Calculated properties

Formula & Symmetry & Functional & Remark & Result \\
\hline
Cd2 S1 Se1 Te2 Zn2 & Fmm2 & r2SCAN+D3(BJ) & doubtful: it includes the strain energy of another functional's geometry & energy of mixing from Cd4SSeTe2 and Zn4SSeTe2 in the I-42m structure 13.30 meV/atom \\
B1 Br1 N2 Sr2 & R-3m & PET-OMat-S (machine-learned potential) & - & mean lattice thermal conductivity at 300 K 3.964 W/(m K); lattice thermal conductivity across the c axis at 300 K 4.858 W/(m K); lattice thermal conductivity along the c axis at 300 K 2.175 W/(m K); mean lattice thermal conductivity at 300 K with a single isotope of each element 4.001 W/(m K) \\
Cu1 Ga1 In1 K1 Te4 & I-4 & r2SCAN+rVV10+SOC & doubtful: it relaxed to a cell whose proportions differ from the given one's by over 8% & energy of formation -0.44 eV/atom \\
W2RuAl & Cmmm & HISS & - & volume 14.7 Å³/atom \\